| crystal | symmetry | system | functional | remark | result |
|---|---|---|---|---|---|
| NiSnSb | Pmn2₁ | - | mBEEF | - | density of states within about 0.2 eV of the Fermi level 0.311 states/eV per atom |
| MgCd₂ZnTe₄ | Cm | - | TASK | - | electron effective mass 0.17 electron masses |
| ScSH | P-6m2 | (11-20)-oriented surface, 5.2 Å film | DFT-HSE06 | - | theoretical band gap 1.80 eV |
| Mg3Y3Ag2Zn | P31m | neutral Mg-on-Ag antisite, 27-atom cell | optPBE-vdW | - | density of states within about 0.4 eV of the Fermi level 0.799 states/eV per atom |
| Mg₂HfZn₃ | - | slab model of the (101) surface, about 12 Å thick ({310} on the underlying cubic axes), with Ca for the outermost Mg | DFT-HSE06 | - | work function 3.28 eV |
| VW₄Si₁₀ | Fmmm | - | DFT-r2SCAN | - | density of states within about 0.4 eV of the Fermi level 0.215 states/eV per atom |
| CoIr₃Sb₄P₄ | P1 | - | DFT-r2SCAN | - | energy of mixing from IrSbP and CoSbP in the P21/c structure 14.94 meV/atom |
| Ta₂O₅ | Cmmm | Pd incorporated on the Ta sublattice (Pd_Ta), 25% Pd | DFT-PBEsol | doubtful: the cell isn't fully relaxed | net spin moment of the cell 0.680 μB; largest spin moment on one atom 0.158 μB |